Task: estimate the G0W0 with the Wannier-Mott model (from r2SCAN) result for LiNbO3-type ZnSnO₃ (space group R3c) (remark: with the binding by the Wannier-Mott model).
Answer: calculated G0W0+BSE optical gap 3.42 eV and lowest direct exciton energy (G0W0+BSE) 3.42 eV
In the lab, it shows a band gap of 3.4 eV.

Task: estimate the r2SCAN result for Zr₄NiZn (space group P4/mmm).
Answer: shear modulus 46 GPa and E-modulus 122 GPa

Task: estimate the r2SCAN+rVV10 result for the (11-20) surface of NaBiGeTe3 (space group P3m1).
Answer: surface energy 0.48 J m⁻²

Task: estimate the r2SCAN result for KCu₂Se₂ (space group I4/mmm).
Answer: ρph(300 K) along the best-conducting direction (r2SCAN) 33.09 μΩ-cm

Q: What does r2SCAN give for ThCo₂Ga₃ (space group P6/mmm)?
A: The shear modulus is 60 GPa and the E-modulus is 155 GPa.

Q: What does r2SCAN, Reuss's bound at 300 K give for Hf₃Zr₅N₈ (space group P3̄m1)?
A: The r2SCAN-calculated K_Reuss at 300 K is 252.7 GPa.

Q: What does r2SCAN give for Ag₂HgGeTe₄ (space group I4̄)?
A: The thermal-conductivity-weighted median phonon mean free path at 300 K from r2SCAN BTE calculations is 34.0 nm and the τ_4ph⁻¹/τ_tot⁻¹ for heat-carrying modes (r2SCAN-BTE, T = 300 K) is 29.9 %.

Q: What does r2SCAN give for Ti₃NbO₈ (space group P2/m) (remark: the magnetic order is undecided)?
A: The highest magnetic moment on any atom is 0.11 μ_B, the magnetization is 0.05 T, the unsigned degree of spin polarisation at EF is 64 % and the ferromagnetic stabilization energy relative to the lowest competing magnetic order is 2 meV per magnetic atom.

Q: What does a thermal average over PBEsol's bands (fitted to HSE06's) give for GaAlN₂ (space group P3m1)?
A: The electron conductivity effective mass (HSE06) is 0.261 m0.

Task: estimate the optB88-vdW result for DyICl₂ (space group Cmcm) (remark: 4f moments left out).
Answer: magnetic moment 0.00 μB/atom

Task: estimate the r2SCAN result for Cs₂Pt₃Se₄ (space group Fmmm).
Answer: r2SCAN electronic dielectric constant 6.23

Task: estimate the G₀W₀@r2SCAN result for YAl (space group Cmcm).
Answer: G0W0 electron lifetime at 2 eV 3.7 fs, G0W0 electron inelastic mean free path at 2 eV 1.7 nm, G0W0 electron inelastic mean free path at 5 eV 0.5 nm, hot-hole lifetime at 2 eV (G0W0) 1.8 fs and inelastic mean free path (IMFP) of 2 eV holes from G₀W₀ 1.0 nm